N2O on the (110) surface of molybdenum precovered with 10.7 oxygen atoms per nm², 1.12 nm² of surface per periodic cell / rev-vdW-DF2 (remark: the layer rearranges into a higher form than its reference, and a lower one may exist; an adsorbed state may be short-lived; it may split as it lands; the layer has a lower arrangement that the search missed) / closest N(ads)–Mo(surf) contact: 2.02 Å / closest O(ads)–Mo(surf) contact: 2.02 Å / internal N-N bond length of the adsorbate: 1.33 Å / r(N–O) within the adsorbate: 1.41 Å